hydroxylated α-cristobalite SiO2(101) (single silanols, 4.9 OH/nm²), O atom (in Cl2H2O2W; bonded to H and W; accepting an H bond from O; one of 2 alike) of the adsorbed product of the step O-WCl3(OH)* + H2O → O-WCl2(OH)2* + HCl (earlier: WCl5 binds at O-H and loses Cl as HCl, then H2O replaces the grafted group's Cl with OH, releasing HCl), adsorption density 0.61 nm⁻²
functional: HSE06 ΔSCF on r²SCAN+rVV10 geometries
remark: not checked against measurements; the product may have lower forms
oxygen 1s core-electron binding energy shift (ΔCEBE) from O bonded to 2 H in gaseous H2O: -2.02 eV

sandwich of non-crystalline SiO2 between TaN(001) slabs (oxygen content raised by 4.0 atoms per nm²), O atom (bonded to 1 Si at 1.64 Å and 1 Ta at 1.91 Å with an angle of 134°; 2.5 Å from the defect's centre; 2.0 Å into the amorphous SiO2 from the electrode's outer plane) at an O vacancy (3.9 Å into the amorphous SiO2 from the electrode's outer plane) in a stack
functional: r²SCAN ΔSCF
remark: atoms' shifts narrowly missed their lab check; one small model of the interface
O 1s core-level shift relative to the same atom in the defect-free structure: 0.14 eV

clean (110) face of SnO2 in the rutile structure, O atom (in C2H3O2; bonded to C, and to Sn of the surface; one of 2 alike) of reacted acetic acid (split into C2H3O2 (on Sn) and H (on O)), adsorption density 0.78 nm⁻²
functional: PBEsol ΔSCF on r²SCAN+rVV10 geometries
remark: not checked against measurements; other products may be lower
O 1s XPS chemical shift referenced to the O atom bonded to C in the free AcOH molecule: 0.21 eV

HfO2 (amorphous) contacted on both sides by TiN(001), O atom (bonded to 2 Hf at 1.90 to 1.97 Å with an angle of 132°; 2.3 Å from the defect's centre; 2.3 Å into the amorphous HfO2 from the electrode's outer plane) at a Ti vacancy (in the electrode's outer plane) in a stack
functional: LAK ΔSCF on r²SCAN geometries
remark: atoms' shifts narrowly missed their lab check; one small model of the interface; the stack has a lower, rebuilt form
O 1s core-level shift relative to the same atom in the defect-free structure: -0.64 eV

a-In-Ga-O (cation ratio In:Ga = 2:1), O atom (neighbours Ga at 1.91 Å (which has 4 O), In at 2.12 Å (5 O), In at 2.21 Å (5 O), In at 2.31 Å (6 O); 2.32 Å from the defect) at an O vacancy (charge 0; the missing O was bonded to 4 In; nearest metals In at 1.7 Å, In at 1.9 Å, In at 2.3 Å, In at 2.4 Å and Ga at 3.5 Å)
functional: LAK ΔSCF on r²SCAN geometries
remark: not checked against measurements; a learned potential made the glass; it may ionize in a larger cell
ΔBE(O 1s) relative to the O mean in the defect-free film: 0.07 eV

amorphous In-Zn oxide (In:Zn = 1:3), O atom (of a hydroxyl; neighbours Zn at 1.94 Å (which has 4 O), In at 2.06 Å (6 O); H at 0.999 Å; 1.0 Å from the defect) at interstitial H (charge +1; as a hydroxyl; nearest metals Zn at 2.3 Å, Zn at 2.5 Å, In at 2.6 Å, In at 2.9 Å and Zn at 2.9 Å)
functional: r²SCAN ΔSCF
remark: a learned potential made the glass; includes a lasting rearrangement of the glass; without the cell's charged background, about 0.2 eV higher per unit of positive charge
ΔBE(O 1s) relative to the O mean in the defect-free film: 0.83 eV

a-InGaZnO (In:Ga:Zn = 3:1:2), O atom (of a hydroxyl; neighbours Ga at 1.92 Å (which has 4 O), In at 2.24 Å (5 O), In at 2.27 Å (6 O); H at 1.041 Å; 1.04 Å from the defect) at interstitial H (charge -1; as a hydroxyl; nearest metals Ga at 2.3 Å, Zn at 2.5 Å, In at 2.6 Å, In at 2.8 Å and Zn at 2.8 Å)
functional: HSE06 ΔSCF on r²SCAN geometries
remark: a learned potential made the glass; it may ionize in a larger cell; metals trap two of the electrons, and in HSE06 such forms are almost never as stable as charge +1; without the cell's charged background, about 0.2 eV higher per unit of positive charge
ΔBE(O 1s) relative to the O mean in the defect-free film: 1.03 eV

hydroxylated anatase TiO2(001), with 4.7 terminal OH per nm², O atom (bonded to H and C, and to Ti of the surface) of intact adsorbed BuOH, coverage 0.78 per nm²
functional: r²SCAN ΔSCF on r²SCAN+rVV10 geometries
remark: not checked against measurements; the real surface's full reconstruction is left out
core-level O 1s binding-energy shift (relative to O bonded to H and C in gaseous BuOH): 0.44 eV
initial-state part of the O 1s shift (relative to O bonded to H and C in gaseous BuOH): 2.33 eV
final-state (screening) part of the O 1s shift (relative to O bonded to H and C in gaseous BuOH): -1.89 eV

bare (110)-oriented molybdenum surface, O atom (bonded to C and Si) of intact adsorbed (3-aminopropyl)triethoxysilane, adsorption density 0.65 nm⁻²
functional: r²SCAN ΔSCF on r²SCAN+rVV10 geometries
remark: not checked against measurements; the hole is probably overscreened in this small cell; a charge-transfer final state, so the main line may lie higher
core-level O 1s binding-energy shift (relative to O bonded to C and Si in gaseous APTES, after adding the adsorbate-free surface's work function): 0.34 eV
final-state (screening) part of the O 1s shift (relative to O bonded to C and Si in gaseous APTES, after adding the adsorbate-free surface's work function): -1.58 eV

wurtzite AlN (P63mc), O-Y pair (O_N–Y_Al), charge -1, atom: O with 3 Al at 1.76 to 1.93 Å and 1 Y at 2.18 Å, part of the defect
functional: r²SCAN ΔSCF
remark: such values missed their lab check
O 1s binding energy minus that of oxygen substituting for nitrogen in charge state +1: -3.15 eV
initial-state component of the O 1s XPS chemical shift, referenced to oxygen substituting for nitrogen in the +1 charge state: -3.25 eV
final-state contribution to the O 1s core-level shift relative to O on the N site in charge state +1: 0.10 eV

monoclinic HfO2(001) on amorphous SiO2, O atom (bonded to 2 Si at 1.67 to 1.71 Å and 1 Hf at 2.79 Å; 5.0 Å from the defect's centre; 1.1 Å into the amorphous SiO2 from the interface) at an O vacancy (charge +2; 2.5 Å into the monoclinic HfO2 from the interface) in a stack
functional: PBEsol ΔSCF on HSE06 geometries
remark: atoms' shifts narrowly missed their lab check; one small model of the interface; includes this model's interface dipole
O 1s core-electron binding energy (CEBE) minus its mean inside the monoclinic HfO2 without the defect: 2.07 eV
initial-state component of the O 1s CLS vs. the mean line in the interior of pristine m-HfO2: 1.05 eV
final-state component of the O 1s CLS vs. the mean line in the interior of pristine m-HfO2: 1.02 eV

amorphous HfO2 on amorphous In3GaZn2O8, O atom (bonded to 1 Zn at 2.01 Å and 3 In at 2.15 to 2.27 Å; 1.5 Å from the defect's centre; 3.4 Å into the amorphous In3GaZn2O8 from the interface) at an O vacancy (charge 0; 4.0 Å into the amorphous In3GaZn2O8 from the interface) in a stack
functional: PBEsol ΔSCF on HSE06 geometries
remark: atoms' shifts narrowly missed their lab check; one small model of the interface; includes a wider rearrangement of the stack; atoms move off their sites; the defect has rebonded away from its first site
O 1s core-level shift relative to the same atom in the defect-free structure: 0.63 eV
ΔE_B^initial(O 1s) vs. the same atom without the defect: 0.83 eV
O 1s chemical shift due to final-state effects, relative to the same atom in the defect-free system: -0.20 eV